Computed values

At the rev-vdW-DF2 level, the Zn_Mo defect 5.2 Å below the Mo(111) surface shows a h_Zn above the clean-surface top atomic plane of -5.14 Å, a Zn displacement from the ideal lattice site of 0.06 Å, a shortest Zn–Mo distance of 2.70 Å, a Zn Bader charge of -0.17 e and a maximum host-atom displacement of 0.04 Å. According to rev-vdW-DF2//r²SCAN+rVV10, Ru(EtCp)2 adsorbed on fluorinated monoclinic ZrO2(-111), with 18.0 F per nm² (coverage 0.75 per nm², intact) (remark: not checked against measurements; the surface is metastable, as it has a lower form) has an electronic adsorption energy ΔE_ads, exothermic negative of -0.58 eV. At the r²SCAN level, S on C's site in 4H-SiC [P63mc] (4H polytype, hexagonal (h) C site, neutral) shows a minimum principal value of the onsite force-constant tensor Φ_ii of the sulfur atom of 13.2 eV/Å², an on-site force constant of S along the intermediate principal axis of 20.6 eV/Å² and an on-site force constant of S along the stiffest direction of 20.7 eV/Å². At the optB88-vdW//rev-vdW-DF2 level, *AlI → *Al + *I on the mixed Al/Ir-terminated IrAl(110) surface (remark: this method puts whole depositions too far uphill) shows a ΔE_r (each adsorbed species calculated separately) of 0.33 eV. According to r²SCAN on r²SCAN+rVV10 geometries, a C atom (bonded to 3 H and Al; one of 2 alike) of intact adsorbed AlMe2(OiPr) on clean TiN(100) (coverage 0.86 per nm²) has a ground-state q_Bader(C) of -0.76 e. At the rev-vdW-DF2 level, breakdown of Ru(PF3)5* into Ru(PF3)4* and PF3* on an Ru(0001) surface carrying a preadsorbed O layer of 7.5 atoms per nm² (1.59 nm² cell) (remark: this method missed its lab check on clean surfaces' barriers; an adsorbed state may be short-lived) shows an E_a of the reverse step, with the products adsorbed apart as the reference of 2.26 eV. At the DFT-LDA level, monoclinic HfO2, space group P21/c, doped with ytterbium (18.8% of cation sites) and containing 4.69% compensating oxygen vacancies (stress-free, one quasi-random Hf26Yb6O61 cell) shows an average low-frequency dielectric constant at constant strain of 16.5, a lowest principal static dielectric constant at constant strain of 14.6, an intermediate principal low-frequency dielectric constant at constant strain, ionic plus electronic of 16.8 and a highest principal static relative permittivity at constant strain of 17.9. At the transition-state theory with Eckart tunneling on PBE0-D3(BJ)//ωB97X-D3(BJ) level, the gas-phase protolysis Ru(EtCp)(dmpd) + N2H4 → Ru(NH2NH)(dmpd) + EtCpH (EtCpH: 1-ethylcyclopentadiene, dmpd: 2,4-dimethylpentadienyl) (remark: the same calculation in ωB97M-V missed its lab check on rates; part of the path wasn't followed, so the barrier may be higher) shows a log10 of the high-pressure-limit rate constant (cm³ molecule⁻¹ s⁻¹) at 100 °C of -35.4, a log10 of the high-pressure-limit rate constant (cm³ molecule⁻¹ s⁻¹) at 200 °C of -31.1, a log10 of the high-pressure-limit rate constant (cm³ molecule⁻¹ s⁻¹) at 300 °C of -28.4 and a log10 of the high-pressure-limit rate constant (cm³ molecule⁻¹ s⁻¹) at 400 °C of -26.4. At the r²SCAN+rVV10 on rescaled rev-vdW-DF2 geometries level, substitutional Mo on one Si site 2.7 Å below the Si-terminated IrSi(011) surface (axes b < a < c) (remark: the same calculation in rev-vdW-DF2 missed its lab check on pure metals; a whole plane shifted sideways, so it may depend on the slab's size) shows an energy to replace one silicon atom with molybdenum using the elemental solids as reservoirs of 2.11 eV. According to scalar-relativistic r²SCAN, the Co–Os pair (neutral atoms, isolated) (lowest electronic state found) has a highest occupied molecular orbital energy at a separation of 0.35 Å of -6.01 eV, a highest occupied molecular orbital energy at a separation of 0.4 Å of -4.40 eV, a highest occupied molecular orbital energy at a separation of 0.45 Å of -4.90 eV, a highest occupied molecular orbital energy at a separation of 0.5 Å of -4.73 eV, a highest occupied molecular orbital energy at a separation of 0.6 Å of -4.47 eV and a highest occupied molecular orbital energy at a separation of 0.7 Å of -4.99 eV. At the HSE level, an O dangling bond (backed by one Si) near the interface of SiO2 on Si(110) (5.8 Å into the amorphous SiO2 from interface 1) (remark: one site in one model; one charge is only metastable; this method missed its lab check) shows a 0/-1 trap level above the silicon valence band edge of -0.41 eV, a thermodynamic transition level (0/-1), energy below the conduction band minimum of Si of 1.54 eV, a trap energy E_T − E_V for the 0/-1 transition, with respect to the a-SiO2 valence band of 3.13 eV and an E_C − E_t (0/-1, a-SiO2) of 4.34 eV. At the ωB97M-V/C-PCM//B3LYP-D4 level, the aqueous cleavage of the Ga-O bond of Ga(OH)2(H2O)-OSn(OH)3 (a cluster model of an oxide of In, Ga, Zn or Sn, such as IGZO or ITO) by HF with H3O⁺ (3 further explicit waters, etchant at 1 mol/L, its parts already together, a path on which the metal first binds the new group) (remark: this method missed its lab check; the change with temperature is unreliable; the metal has fewer neighbors than in many solids, so may react far more easily than its film; the metal may hold too few waters; ωB97M-V's barriers on metals are below measured ones; forms with a further bridge, which can be much lower, were left out) shows a lg(k/s⁻¹) per bond from Eyring theory at 80 °C and c(preassociated etchant) = 1 mol/L of 9.0.